formula & symmetry & method & density [g/cm³] & energy above competing phases [meV/atom] & states at Fermi level [per eV per atom] \\
\hline
Ga₁₂Ho₄Ni & Im3̄m & DFT (r2SCAN) & 8.50 & 7 & 0.17 \\